Computed values

1. ClF<sub>3</sub> adsorbed on hydroxylated m-HfO<sub>2</sub>(001), 7.6 bridging OH nm⁻², undissociated, 0.95 molecules/nm²: r²SCAN+rVV10 (remark: partly dissociated, with a bond stretched by over 18%; at best metastable, as a reacted form is lower in r2SCAN+rVV10) adsorption-induced deformation energy of the surface 0.88 eV, energy cost of distorting the adsorbate from its free geometry to its adsorbed geometry 1.04 eV, adsorbate-surface interaction energy relative to the deformed fragments -3.15 eV, non-local van der Waals contribution to the adsorption energy -0.23 eV, ΔZPVE upon adsorption 0.03 eV, harmonic wavenumber of the highest-frequency adsorbate mode 664 cm-1